compound  space group  case  theory  result
gray tin (Sn)  -  +1.5% (110) biaxial strain  GFN1-xTB (tight binding)  strain energy 4.826 meV per atom; mean in-plane normal stress in the tension-positive convention 1.395 GPa
BGaP2  P3m1, trigonal  +1.2% (0001) biaxial strain  DFT-LDA  strain energy 3.461 meV per atom; mean in-plane normal stress in the tension-positive convention 3.005 GPa
intermetallic TiCd  P4/nmm, tetragonal  +2% (001) biaxial strain  PET-MAD-S 1.6 (machine-learned potential)  strain energy 4.173 meV per atom; mean in-plane normal stress in the tension-positive convention 1.509 GPa
zincblende CdTe  F-43m, cubic  +1% (001) biaxial strain  PET-OMAD-S+D3(BJ) (machine-learned potential)  strain energy 0.714 meV per atom; mean in-plane normal stress in the tension-positive convention 0.348 GPa
SrMg2N2  P-3m1  +1.6% uniaxial strain along [11-20]  PET-MAD-S 1.6 (machine-learned potential)  strain energy 1.812 meV per atom; longitudinal stress in uniaxial tension (+) or compression (−) 2.537 GPa
cooperite (PtS)  -  -2.25% axial strain in the [001] direction  GGA-PBE  strain energy 5.525 meV per atom; longitudinal stress in uniaxial tension (+) or compression (−) -4.106 GPa
gallium aluminum nitride (GaAlN2)  R-3m, rhombohedral  [0001] axis strained by +1.6%, remaining dimensions unchanged  PET-MAD-S 1.6 (machine-learned potential)  strain energy 4.252 meV per atom; longitudinal stress in uniaxial tension (+) or compression (−) 9.655 GPa
cubic Na2S  -  -2% (001) biaxial strain  rVV10  strain energy 4.242 meV per atom; mean in-plane normal stress in the tension-positive convention -1.296 GPa
B2NP  P3m1, trigonal  +0.75% (0001) biaxial strain  PET-OMat-S (machine-learned potential)  strain energy 1.588 meV per atom; mean in-plane normal stress in the tension-positive convention 3.672 GPa
GaAlO3  R3m  +1% biaxial strain in the (0001) plane, other dimensions held  PBE+D3(BJ)  strain energy 2.418 meV per atom; mean in-plane normal stress in the tension-positive convention 4.301 GPa
B2 CuZn  -  -1% (111) biaxial strain  SevenNet-0 (machine-learned potential)  strain energy 1.318 meV per atom; mean in-plane normal stress in the tension-positive convention -1.649 GPa
scandium gallium nitride (ScGaN2)  R-3m, rhombohedral  +0.5% (0001) biaxial strain  PET-MAD-S 1.6 (machine-learned potential)  strain energy 0.861 meV per atom; mean in-plane normal stress in the tension-positive convention 2.646 GPa
cubic InP  F-43m, cubic  -0.75% (111) biaxial strain  Vashishta (force field)  strain energy 1.190 meV per atom; mean in-plane normal stress in the tension-positive convention -1.016 GPa
LiI  Fm-3m  +2% uniaxial strain along [001]  GGA-PBE  strain energy 0.885 meV per atom; longitudinal stress in uniaxial tension (+) or compression (−) 0.497 GPa
scandium aluminum nitride (ScAlN2)  P3m1, trigonal  +2.4% (0001) biaxial strain, out-of-plane dimension fixed  GGA-PBEsol  strain energy 16.47 meV per atom; mean in-plane normal stress in the tension-positive convention 8.659 GPa
Pd  Fm-3m  -1.2% uniaxial strain along [001]  MEAM (force field)  strain energy 0.540 meV per atom; longitudinal stress in uniaxial tension (+) or compression (−) -0.963 GPa
altaite (PbTe)  -  +1.5% (001) biaxial strain  PET-OMat-S (machine-learned potential)  strain energy 4.748 meV per atom; mean in-plane normal stress in the tension-positive convention 1.377 GPa
NbGa3  I4/mmm  +1.5% biaxial strain in the (001) plane  PET-OMat-S (machine-learned potential)  strain energy 7.125 meV per atom; mean in-plane normal stress in the tension-positive convention 4.490 GPa
B2 AlIr  -  -0.5% (001) biaxial strain  GGA-PBE  strain energy 0.722 meV per atom; mean in-plane normal stress in the tension-positive convention -1.387 GPa
strontium zinc nitride (Sr2ZnN2)  I4/mmm, tetragonal  +0.75% (001) biaxial strain  vdW-DF-C09  strain energy 1.007 meV per atom; mean in-plane normal stress in the tension-positive convention 1.171 GPa
magnesium zinc oxide (Mg3ZnO4)  Pm-3m, cubic  -3% (001) biaxial strain  PBEsol+D3(BJ)  strain energy 20.77 meV per atom; mean in-plane normal stress in the tension-positive convention -12.92 GPa
indium aluminum phosphide (InAlP2)  P-4m2, tetragonal  [100] axis strained by -3.6%, remaining dimensions unchanged  r2SCAN meta-GGA  strain energy 14.33 meV per atom; longitudinal stress in uniaxial tension (+) or compression (−) -5.620 GPa
TiSiO4  I-4m2  -1.2% uniaxial strain along [110]  GGA-PBEsol  strain energy 1.130 meV per atom; longitudinal stress in uniaxial tension (+) or compression (−) -2.814 GPa
delta-AlHO2  Pmn2_1, orthorhombic  +1.5% (001) biaxial strain  GGA-PBE  strain energy 3.764 meV per atom; mean in-plane normal stress in the tension-positive convention 5.363 GPa